Calculated properties

1. cubic Laves phase YNi2(100)/orthorhombic PtSi(100) interface: r2SCAN+rVV10 work per unit area to separate the interface into two free surfaces 3.91 J/m2, shortest distance across the interface 2.15 Å, contact potential difference V_CPD -1.12 eV